With SevenNet-l3i5 (machine-learned potential), we obtain for a substitutional silver impurity at the copper site in La2Cu2Ga [C2/m, no. 12] (site fraction 1/14) a substitutional energy of 0.08 eV. With SevenNet-l3i5 (machine-learned potential), we obtain for Ca7ZnRu2O12 [R32, no. 155] a ΔE_f of -2.26 eV per atom. With r²SCAN+SOC, we obtain for Cu substituting for Zn in Rh2ZnSn4 [R-3m] (1 in 4) a N(E) within ~0.4 eV of E_F of 0.400 states/eV per atom. With r²SCAN+SOC, we obtain for the (11-20) Ti2Ru3Sb2 surface [R3m, no. 160] (4.4 Å thick film) (remark: doubtful: it includes the strain energy of another functional's geometry) a surface energy per unit area of 1.66 J m⁻².